Computed values

hexagonal NaBC (P6$_3$/mmc, hexagonal) was studied in PET-OMAD-S (machine-learned potential), where its atomic volume equals 9.5 Å³ per atom. Within PET-OMAD-S (machine-learned potential), Rb2NaP (P63/mmc) (remark: without LO-TO splitting) is found to have an ω$_{max}$(Γ) of 169 cm⁻¹. Within MACE-MPA-0 (machine-learned potential), trigonal GaAl$_3$N$_2$P$_2$ (P3m1, trigonal) ((0001)-plane biaxial strain: +3%) is found to have an energy difference ΔE with respect to the unstrained lattice of 13.89 meV per atom and an average in-plane normal stress (+ tensile, − compressive) of 4.555 GPa. rhombohedral Sn$_2$Cd$_2$SeTe$_3$ (R3m, rhombohedral) (using the Sn$_2$Ge$_2$SeTe$_3$ cell parameters) was studied in rVV10, where its near-Fermi-level density of states (DOS, window half-width ≈ 0.2 eV) equals 0.228 states/eV per atom. tetragonal HfNbInAl (P4mm, tetragonal) was studied in r²SCAN, where its formation energy equals -0.27 eV/atom. Within r²SCAN, Eu2Cu2In (Immm) (remark: without LO-TO splitting) is found to have an ω$_{max}$(Γ) of 154 cm⁻¹. Within MEAM (force field), monoclinic V$_5$Ni (P2/m, monoclinic) (remark: without LO-TO splitting) is found to have an ω$_{max}$(Γ) of 327 cm⁻¹. ordered Sc3Al0.5Ga0.5Si2 (C2/m) was studied in PET-OMat-S (machine-learned potential), where its Voigt–Reuss–Hill shear modulus equals 57.73 GPa, its polycrystalline Young's modulus (Hill) equals 143.0 GPa, its highest phonon frequency at q = 0 for the cell used in the calculation equals 376.1 cm⁻¹, its mixing enthalpy with respect to Immm Sc$_3$AlSi$_2$ and Immm Sc$_3$GaSi$_2$ equals -0.564 meV per atom, its VRH Poisson's ratio equals 0.238 and its longitudinal wave speed c$_L$ in a polycrystal equals 6.922 km s⁻¹.